Calculated properties

oxygen on Pt(111) at +2% strain, after 300 L of O2 at 600 K was studied in PET-MAD (a learned potential), where its chemisorption energy of the last oxygen atoms added equals -1.22 eV and its average O adsorption energy equals -1.83 eV.
Within PET-MAD (a learned potential), O_ads on Pt(111) covered with one monolayer of Ru and then dosed with 300 L of O2 at 600 K is found to have a chemisorption energy of the last oxygen atoms added of -2.50 eV and an average O adsorption energy of -3.41 eV.
Within PET-MAD (a learned potential), O on Ru(0001) exposed to 30 L O2 at 400 K is found to have a chemisorption energy of the last oxygen atoms added of -2.10 eV and an average O adsorption energy of -3.14 eV.
Within the mean of r2SCAN and BEEF-vdW, O on Re(0001) exposed to 1000 L O2 at 250 K (remark: a saddle wasn't confirmed) is found to have a chemisorption energy of the last oxygen atoms added of -2.85 eV and an average O adsorption energy of -3.30 eV.
Within r2SCAN (VASP), O on W(110) exposed to 3 L O2 at 300 K is found to have a chemisorption energy of the last oxygen atoms added of -4.31 eV and an average O adsorption energy of -4.26 eV.